First-principles data

r2SCAN-D4//ωB97X-D3(BJ) run on gas-phase dissociative ionization e⁻ + AlMeBr2 → AlBr2 + CH3⁺ + 2 e⁻ (remark: not checked against measurements) finished: thermochemical threshold energy at 0 K = 13.37 eV
CCSD(T)//ωB97X-D3(BJ) run on gas-phase dissociative ionization e⁻ + SiMe(SH) → SiMe + SH⁺ + 2 e⁻ (remark: not checked against measurements) finished: thermochemical threshold energy at 0 K = 14.11 eV